compound & space group & system & method & distance between the B-As neighbours that the load stretches most (at 0% tensile strain) [Å] & distance between the B-As neighbours that the load stretches most (at 1% tensile strain) [Å] & distance between the B-As neighbours that the load stretches most (at 2.5% tensile strain) [Å] & distance between the B-As neighbours that the load stretches most (at 5% tensile strain) [Å] & distance between the B-As neighbours that the load stretches most (at 7.5% tensile strain) [Å] & distance between the B-As neighbours that the load stretches most (at 10% tensile strain) [Å] \\
\hline
BAs & F-43m & uniaxial tension along [100] superimposed on a constant hydrostatic tensile stress of 2 GPa, other stress components relaxed, stress and strain relative to the hydrostatic state & r²SCAN & 2.083 & 2.087 & 2.095 & 2.109 & 2.123 & 2.140 \\